LAK on r²SCAN geometries gives an O atom (bonded to 3 In and 1 Zn at 2.06 to 2.27 Å) in amorphous In-Ga-Zn oxide (In:Ga:Zn = 3:2:1) (defect-free, quenched sample 5) (remark: such values missed their lab check; a learned potential made the glass) a ¹⁷O quadrupole coupling constant (C_Q) of 2.87 MHz.